DFT results

Within r2SCAN+D3(BJ), TiSHI [R3m] is found to have a hole mass (harmonic mean over directions) of 1.443 m_e.